crystal, system, functional, remark, Bader charge averaged over the cations in cation plane 7 [e], Bader charge averaged over the cations in cation plane 8 [e]
a shorted capacitor of polar (Pca21) HfO2 (001) between Ti-ended TiN(111) electrodes, "8 cation planes thick, rock-salt TiN strained to fit the film, abrupt single-domain model, polarization counted from cubic fluorite, with 1/2 O added for each outermost cation at its top interface, polarized away from the top interface, planes counted from the interface that the polarization points away from", r2SCAN+rVV10, not checked against measurements, 2.64, 1.88
a shorted capacitor of wurtzite Al0.86Sc0.14N (0001) between Ni(111) electrodes, "8 cation planes thick, ordered alloy with zigzag chains of the rarer cation, fcc Ni strained to fit the film, abrupt single-domain model, planes counted from the interface that the polarization points away from", r2SCAN+rVV10, not checked against measurements, 2.32, 2.23
"shorted parallel-plate capacitor made of (0001)-oriented WZ AlN and (111)-oriented, titanium-terminated TiN electrodes", "8 cation planes thick, rock-salt TiN strained to fit the film, abrupt single-domain model, with 2/3 N added for each outermost cation at its top interface, polarized toward the top interface, planes counted from the interface that the polarization points away from", r2SCAN+rVV10, not checked against measurements, 2.40, 2.14
ferroelectric orthorhombic (Pca2_1) HfO₂(001) sandwiched between RhAl(110) electrodes under short-circuit conditions, "8 cation planes thick, CsCl-type RhAl strained to fit the film, abrupt single-domain model, polarization counted from cubic fluorite, polarized from bottom to top, with one O moved from the film's outermost layer into the electrode at the top interface, one per 79 Å², neutral cell, planes counted from the interface that the polarization points away from", r2SCAN+rVV10, not checked against measurements; an electrode reconstructed, 2.65, 2.35
"metal–ferroelectric–metal stack (Pca2_1 Hf₀.₅Zr₀.₅O₂ (001) film, ZrN (001) electrodes, short-circuited)", "8 cation planes thick, ordered alloy, rock-salt ZrN strained to fit the film, abrupt single-domain model, polarization counted from cubic fluorite, polarized from bottom to top, with one O moved from the film's outermost layer into the electrode at the top interface, one per 53 Å², neutral cell, planes counted from the interface that the polarization points away from", r2SCAN+rVV10, not checked against measurements, 2.65, 2.22
"shorted parallel-plate capacitor made of (0001)-oriented WZ Zn₀.₆₇Mg₀.₃₃O and (001)-oriented, iridium-terminated IrAl electrodes", "film of 8 cation planes, ordered alloy, rarer cation arranged in zigzag chains, IrAl in the CsCl structure strained in-plane to the film, abrupt interfaces and a single domain, plane 1 at the interface P points away from", r2SCAN+rVV10, not checked against measurements; the electrode is strained by up to 6.2%, 1.41, 1.27
"w-Al₀.₆₇Sc₀.₃₃N(0001) capacitor (Pt(111) electrodes, shorted, V = 0)", "8 cation planes thick, ordered alloy with zigzag chains of the rarer cation, fcc Pt strained to fit the film, abrupt single-domain model, with Ti in place of the metal of the electrode's first plane at its top interface, polarized toward the top interface, planes counted from the interface that the polarization points away from", r2SCAN+rVV10, not checked against measurements; an electrode reconstructed, 2.23, 1.70
a shorted capacitor of wurtzite AlN (0001) between W(110) electrodes, "8 cation planes thick, bcc W strained to fit the film, abrupt single-domain model, polarized from bottom to top, with one N vacancy in the layer of cation plane 3 from the bottom, one per 42 Å², neutral cell, planes counted from the interface that the polarization points away from", r2SCAN+rVV10, not checked against measurements, 2.39, 2.18